{"formula": "first intermediate in the aqueous cleavage of the Zn-O bond of Zn(OH)(H2O)2-OIn(OH)2(H2O) (a cluster model of an oxide of In, Ga, Zn or Sn, such as IGZO or ITO) by H2O2 (keeping its O-O bond)", "case": "3 further explicit waters, etchant at 1 mol/L, a path on which the metal first binds the new group; at this point: with the bond whole and a new group other than water on the metal", "xc": "B3LYP-D4/C-PCM", "d(Zn–O) for the bond to the leaving group [Å]": 2.058}